DFT results

Calculations on monoclinic C₁₀H₁₀Br₂O₂ (Cc) (at 2 GPa) with r²SCAN+rVV10 (remark: doubtful) yield an average electron effective mass of 2.31 mₑ.

With r²SCAN+D4, we obtain for Fr2AsOF5 (I4mm) (-1.6% uniaxial strain along [110]) an average electron effective mass of 0.66 mₑ.